DFT results

compound, space group, case, functional, theoretical VBM–CBM gap [eV], expt.
Sc2ZnTiO6, R-3, -, r2SCAN+D3(BJ)-ATM, 3.40, -
trigonal zirconium cobalt phosphide (ZrCo₂P₂), "P3̄m1, no. 164", +1% uniaxial deformation along [112̄0], DFT (LDA), 0.00, -
tetragonal Au₂ZnSiS₄, "I4̄, no. 82", -, evGW0@r2SCAN, 1.60, -
cubic Y₂GaAl intermetallic, "Fm3̄m, no. 225", -, DFT-PBEsol, 0.00, -
zircon-type yttrium orthovanadate, -, +1% uniaxial deformation along [001], hybrid DFT (HSE06), 4.41, "unstrained YVO4 (I41/amd): optical gap = 4.0 eV (absorption edge, approximate)"
tetragonal mercury selenide (HgSe), "P4₂/mnm, no. 136", -, AM05, 0.00, HgSe (F-43m): band gap = 0.0 eV (zero-gap material)
monoclinic Pd₄AuSn intermetallic, "C2/m, no. 12", -1.5% uniaxial deformation along [001], HSEsol, 0.00, -
tetragonal AlBP₂, "P4̄m2, no. 115", pressurized to 8 GPa, hybrid DFT (HSE06), 1.20, -